Simulation summary

kotulskite (PdTe), Pd-site Si, 1 in 16
functional: HSE06
substitution energy: 1.87 eV

RhPdCuIn [F-43m], Ru substituting for Rh, 1 in 8
functional: PET-OMAD-S (machine-learned potential)
substitution energy: 1.19 eV

wurtzite-stannite Cu2ZnGeS4 [Pmn21], W substituting for Zn, 1 in 4
functional: HSE06
substitution energy: 4.25 eV

β-GaSe [P63/mmc], Ga-site Ir, 1 in 16
functional: BEEF-vdW
remark: doubtful: it includes the strain energy of another functional's geometry
substitution energy: 2.49 eV

LaZnIn [P31m], Ga substituting for Zn (next to 3 In and 6 La), 1 in 9
functional: r2SCAN
substitution energy: -0.55 eV

Fe3PtN [R-3m], P substituting for N, 1 in 7
functional: OFR2
remark: doubtful: it includes the strain energy of another functional's geometry
substitution energy: 2.40 eV

Zn2Sn2As3Sb [C2], Zn-site Hg, 1 in 8
functional: HSE06
remark: doubtful: it includes the strain energy of another functional's geometry
substitution energy: 0.77 eV

Z phase (NbCrN), Cr-site W, 1 in 8
functional: vdW-DF2
remark: doubtful: it includes the strain energy of another functional's geometry
substitution energy: 0.28 eV